DFT results

CaCuAl (P-6m2) by DFT (r2SCAN) → basal-plane resistivity scaling figure of merit (ρ_0λ) 9.216 10⁻¹⁶ Ω m², ρλ product along [001] 11.44 10⁻¹⁶ Ω m², total-energy difference E − E_P-62m 54.73 meV atom⁻¹
Hf2ZrCN2 (I4/mmm) by DFT-PBEsol → basal-plane resistivity scaling figure of merit (ρ_0λ) 8.591 10⁻¹⁶ Ω m², ρλ product along [001] 18.92 10⁻¹⁶ Ω m², Hill-averaged Poisson ratio 0.218, v_L (polycrystal) 6.708 km/s, transverse sound velocity v_t of the polycrystalline aggregate 4.026 km/s, Debye temperature from elastic constants 581.7 K
AgAl (P4/mmm) by DFT (r2SCAN) → basal-plane resistivity scaling figure of merit (ρ_0λ) 8.630 10⁻¹⁶ Ω m², ρλ product along [001] 8.799 10⁻¹⁶ Ω m²
Y₂AgSn (P4/mmm) by GAM (remark: doubtful: it relaxed to a cell whose proportions differ from the given one's by over 8%) → basal-plane resistivity scaling figure of merit (ρ_0λ) 16.88 10⁻¹⁶ Ω m², ρλ product along [001] 21.07 10⁻¹⁶ Ω m²
Ir3In (I4/mmm) by DFT (r2SCAN) → basal-plane resistivity scaling figure of merit (ρ_0λ) 18.76 10⁻¹⁶ Ω m², ρλ product along [001] 30.02 10⁻¹⁶ Ω m²
TiCoAgCu (P4mm), at 2 GPa by DFT (r2SCAN) → basal-plane resistivity scaling figure of merit (ρ_0λ) 10.51 10⁻¹⁶ Ω m², ρλ product along [001] 11.81 10⁻¹⁶ Ω m²
Sc₂HfCu₂ (P-3m1), constrained to the Sc₂HfIr₂ lattice by DFT (r2SCAN) (remark: doubtful: two programs disagree under PBEsol) → basal-plane resistivity scaling figure of merit (ρ_0λ) 24.09 10⁻¹⁶ Ω m²
Zr2AlC (R-3m) by DFT (r2SCAN) → basal-plane resistivity scaling figure of merit (ρ_0λ) 14.20 10⁻¹⁶ Ω m², ρλ product along [001] 57.59 10⁻¹⁶ Ω m²
W₂RhAg (I4/mmm) by DFT (r2SCAN) → basal-plane resistivity scaling figure of merit (ρ_0λ) 8.624 10⁻¹⁶ Ω m², ρλ product along [001] 12.32 10⁻¹⁶ Ω m²
SrIrGa₃ (I4mm) by DFT-PBEsol → basal-plane resistivity scaling figure of merit (ρ_0λ) 10.41 10⁻¹⁶ Ω m², ρλ product along [001] 18.44 10⁻¹⁶ Ω m², Hill-averaged Poisson ratio 0.331, v_L (polycrystal) 3.760 km/s, transverse sound velocity v_t of the polycrystalline aggregate 1.891 km/s, Debye temperature from elastic constants 232.7 K
SrLaCu₂Sb₂ (P-3m1) by DFT-PBEsol → basal-plane resistivity scaling figure of merit (ρ_0λ) 23.23 10⁻¹⁶ Ω m², ρλ product along [001] 124.3 10⁻¹⁶ Ω m², Hill-averaged Poisson ratio 0.248, v_L (polycrystal) 4.190 km/s, transverse sound velocity v_t of the polycrystalline aggregate 2.424 km/s, Debye temperature from elastic constants 275.6 K
ordered Hf₀.₅Zr₀.₅Mo (P4/mmm), constrained to the HfTaMo₂ lattice by DFT-PBEsol → basal-plane resistivity scaling figure of merit (ρ_0λ) 4.189 10⁻¹⁶ Ω m², ρλ product along [001] 4.012 10⁻¹⁶ Ω m²
TiCuGa2 (P4/mmm) by DFT (r2SCAN) → basal-plane resistivity scaling figure of merit (ρ_0λ) 16.59 10⁻¹⁶ Ω m², ρλ product along [001] 10.68 10⁻¹⁶ Ω m²
Cu (Fm-3m), +2% uniaxial strain along [001], other dimensions held by DFT (r2SCAN) → basal-plane resistivity scaling figure of merit (ρ_0λ) 6.666 10⁻¹⁶ Ω m², ρλ product along [001] 6.628 10⁻¹⁶ Ω m², strain energy 2.534 meV atom⁻¹, σ (uniaxial, tension positive) 3.647 GPa
CaN2 (I4/mmm), on the lattice of SrN2 by vdW-DF-C09 → basal-plane resistivity scaling figure of merit (ρ_0λ) 15.64 10⁻¹⁶ Ω m², ρλ product along [001] 7.352 10⁻¹⁶ Ω m²
La₃ZnCd₂ (P4/mmm) by DFT (r2SCAN) → basal-plane resistivity scaling figure of merit (ρ_0λ) 17.65 10⁻¹⁶ Ω m², ρλ product along [001] 16.69 10⁻¹⁶ Ω m², Hill-averaged Poisson ratio 0.301, v_L (polycrystal) 3.343 km/s, transverse sound velocity v_t of the polycrystalline aggregate 1.785 km/s, Debye temperature from elastic constants 193.3 K